We ran r²SCAN on LaTi2Pt2 [I4/mmm] and found that its N(EF) with SOC is 0.78 per eV per atom and its cohesive energy including spin-orbit coupling is 5.65 eV atom⁻¹.
We ran r²SCAN+rVV10 on Sb2 Se1 Y3 [P-3m1] and found that its absorptive part of the interband relative permittivity at 0.5 eV is 14, its absorptive part of the interband relative permittivity at 0.75 eV is 3.3, its absorptive part of the interband relative permittivity at 1 eV is 2.3, its absorptive part of the interband relative permittivity at 1.25 eV is 4.0, its absorptive part of the interband relative permittivity at 1.5 eV is 4.5 and its absorptive part of the interband relative permittivity at 2 eV is 7.3.